DFT results

OH/H2O-terminated AlN(0001) (3:1, one adsorbate on each top Al atom), surface O atom (bonded to 2 H and Al; donating an H bond to Cl, donating an H bond to O; level with the adsorbate-free surface's top heavy atom) beside intact adsorbed AlCl3, surface concentration Γ = 1.00 nm⁻² by r²SCAN+rVV10 (remark: the slab has an unscreened polarization field; the surface is metastable, as it has a lower form; a bond of the surface opens) → O–H bond length 1.02 Å, O–Al bond length 1.81 Å, hydrogen-bond distance from the donated H to the Cl acceptor 1.89 Å, hydrogen-bond distance from the donated H to the O acceptor 1.58 Å
single substitutional Zr impurity in the surface plane of Mo(100) by rev-vdW-DF2 (remark: this method missed its lab check on pure metals) → reaction energy ΔE for host + Zr(s) → Zr-substituted host + Mo(s) -1.33 eV, ΔE_seg (this site minus the equivalent site at 4.6 Å depth) -1.48 eV
IrAl3 [P63/mmc, no. 194], isostructural with Na3As by r2SCAN → unit-cell edge length a 4.267 Å, unit-cell parameter c 7.737 Å [expt.: c = 7.756 Å (Na3As type)]
bare Si0.5Ge0.5(100) slab with surface dimers buckled in a p(2 × 2) pattern, surface Ge atom (bonded to 3 Si, and to Ta of the adsorbate; 0.4 Å below the adsorbate-free surface's top heavy atom) beside intact adsorbed TaCl5, surface concentration Γ = 0.82 nm⁻² by r²SCAN on r²SCAN+rVV10 geometries (remark: one random arrangement of the alloy; partly dissociated, with a bond stretched by over 18%) → Q_Bader of Ge (ground state) -0.34 e, q_Bader(Ge) with the core hole (hole charge included) -0.97 e